Task: estimate the r2SCAN result for diffusion of Au along the Σ9 (221)[1-10] symmetric tilt grain boundary of fcc Cu (remark: this method missed its lab check).
Answer: energy of the segregated solute minus that at its most stable site in bulk Cu -0.23 eV